First-principles data

In₅Zr₃Te₂ (space group I4/mmm), partner: SrTiO3(001) by r²SCAN+rVV10 with HSE06's edges -> n-type Schottky barrier height on SrTiO₃(001) (r2SCAN+rVV10 with HSE06 band edges) 1.72 eV, hole barrier height Φ_h of the Schottky contact to SrTiO₃(001), calculated with r2SCAN+rVV10 and HSE06 band-edge positions 1.63 eV